{"formula": "V_Al near the interface of coherently strained Al₀.₅Ga₀.₅N on GaN(0001)", "case": "1.0 Å into Al₀.₅Ga₀.₅N from interface 2, the N-polarity (000-1) surface of GaN adjoining Al₀.₅Ga₀.₅N, 4 N first neighbours", "xc": "HSE06", "remark": "one site in one model; this method missed its lab check", "Fermi contact coupling of 14N at the atom carrying the most spin, charge state 0 [MHz]": 11.5}
{"formula": "N replacing O, with added F, close to the interface of the a-SiO₂/a-InGaZnO₄ heterostructure, model no. 2", "case": "depth in a-InGaZnO₄ = 3.5 Å, relative to interface 1", "xc": "HSE06", "remark": "one site in one model; this method missed its lab check", "Fermi contact coupling of 14N at the atom carrying the most spin, charge state +5 [MHz]": 116.0}